Computed values

crystal	space group	case	functional	E_rel (reference: R3 ordering, 54% unlike pairs) [meV per atom]
InGa2AlO6	R3	R3 order with 77% unlike pairs	PET-OMAD-S (machine-learned potential)	11.17
Sc2InAlO6	R3	R3 order with 77% unlike pairs	MACE-MPA-0+D3(BJ) (machine-learned potential)	9.529